Simulation summary

| Formula | Symmetry | Case | Theory | Remark | Result |
|---|---|---|---|---|---|
| Pb2MgI6 | #12 | +3% [010] uniaxial strain, lateral dimensions fixed | rVV10 | - | energy relative to the unstrained cell 3.465 meV/atom; uniaxial stress, positive in tension 0.879 GPa |
| CdN6 | C2 | +1.2% uniaxial strain along [100] | DFT (r2SCAN) | - | energy relative to the unstrained cell 0.171 meV/atom; uniaxial stress, positive in tension 0.366 GPa |
| InN (indium nitride) | #216 | uniaxial strain ∥ [111]: -2.4% | GFN1-xTB (tight binding) | - | energy relative to the unstrained cell 2.919 meV/atom; uniaxial stress, positive in tension -2.249 GPa |
| In4GaP3Sb2 | R3m | +1.6% biaxial strain in the (11-20) plane, other dimensions held | hybrid DFT (HSE06) | - | energy relative to the unstrained cell 5.663 meV/atom; mean in-plane stress, positive in tension 2.051 GPa |
| WBaF6 | #225 | uniaxial strain ∥ [001]: -2% | DFT (PBEsol) | - | energy relative to the unstrained cell 3.493 meV/atom; uniaxial stress, positive in tension -2.661 GPa |
| chalcopyrite zinc germanium arsenide | - | biaxial ε_∥ = +1.2%, (001) plane | DFT (PBEsol) | - | energy relative to the unstrained cell 2.075 meV/atom; mean in-plane stress, positive in tension 1.212 GPa |
| ordered In0.25Ga0.5Al0.25P | #111 | biaxial ε_∥ = +1%, (001) plane | DFT (PBEsol) | - | energy relative to the unstrained cell 1.430 meV/atom; mean in-plane stress, positive in tension 1.163 GPa |
| bct Si | I4/mmm | +1.5% uniaxial strain along [001], other dimensions held | spline MEAM (force field) | - | energy relative to the unstrained cell 3.015 meV/atom; uniaxial stress, positive in tension 3.018 GPa |
| CuAuRb2Se2 | #12 | uniaxial strain ∥ [001]: -1% | DFT-LDA | - | energy relative to the unstrained cell 0.560 meV/atom; uniaxial stress, positive in tension -0.591 GPa |
| ordered Cd0.75Zn0.25Se0.25Te0.75 | #160 | biaxial ε_∥ = -1.5%, (10-10) plane | DFT (PBEsol) | - | energy relative to the unstrained cell 3.119 meV/atom; mean in-plane stress, positive in tension -1.081 GPa |
| AlIrRuHf | #216 | +2% [111] uniaxial strain, lateral dimensions fixed | DFT-LDA | - | energy relative to the unstrained cell 6.915 meV/atom; uniaxial stress, positive in tension 7.520 GPa |
| MoSeTe | #160 | +3% (0001) biaxial strain, out-of-plane dimension fixed | r2SCAN+rVV10 | - | energy relative to the unstrained cell 22.75 meV/atom; mean in-plane stress, positive in tension 5.124 GPa |
| Sn4Ni | #139 | biaxial ε_∥ = -1.2%, (001) plane | optB88-vdW | doubtful | energy relative to the unstrained cell 3.060 meV/atom |
| HgCu2SiSeTe3 | #8 | uniaxial strain ∥ [100]: -1.2% | AM05 | - | energy relative to the unstrained cell 0.803 meV/atom; uniaxial stress, positive in tension -0.711 GPa |
| ordered BaSe0.25S0.5Te0.25 | #47 | uniaxial strain ∥ [001]: +1% | MACE-MPA-0 (machine-learned potential) | - | energy relative to the unstrained cell 0.604 meV/atom; uniaxial stress, positive in tension 0.518 GPa |
| rocksaline MoMgN2 | - | +4.5% (10-10) biaxial strain, out-of-plane dimension fixed | DFT (PBEsol) | - | energy relative to the unstrained cell 68.09 meV/atom; mean in-plane stress, positive in tension 22.75 GPa |
| PtSnHfSe6 | #146 | biaxial ε_∥ = +1.2%, (0001) plane | r2SCAN+D3(BJ) | - | energy relative to the unstrained cell 2.639 meV/atom; mean in-plane stress, positive in tension 1.405 GPa |
| InP (indium phosphide) | - | shear strain of +1.8% between the [001] and [110] directions | DFT (PBEsol) | - | energy relative to the unstrained cell 1.112 meV/atom; shear stress 0.782 GPa |
| ordered Mg0.5Zn0.5Te | #115 | biaxial ε_∥ = +0.5%, (100) plane | DFT (r2SCAN) | - | energy relative to the unstrained cell 0.380 meV/atom; mean in-plane stress, positive in tension 0.414 GPa |
| Ba3In2O6 | I4/mmm | -1% uniaxial strain along [110] | DFT (PBEsol) | - | energy relative to the unstrained cell 0.849 meV/atom; uniaxial stress, positive in tension -1.599 GPa |
| AlBNP | #26 | biaxial ε_∥ = +1.5%, (100) plane | DFT (r2SCAN) | - | energy relative to the unstrained cell 5.907 meV/atom; mean in-plane stress, positive in tension 5.524 GPa |
| AlSb (aluminum antimonide) | - | uniaxial strain ∥ [110]: +2% | DFT (r2SCAN) | - | energy relative to the unstrained cell 3.045 meV/atom; uniaxial stress, positive in tension 1.633 GPa |
| WMnBaO6 | #149 | uniaxial strain ∥ [11-20]: -1% | CHGNet 0.3.0 (machine-learned potential) | - | energy relative to the unstrained cell 0.381 meV/atom; uniaxial stress, positive in tension -0.797 GPa |
| alpha-Bi2SeO5 | #39 | biaxial ε_∥ = -0.8%, (100) plane | r2SCAN+D3(BJ) | - | energy relative to the unstrained cell 0.670 meV/atom; mean in-plane stress, positive in tension -0.874 GPa |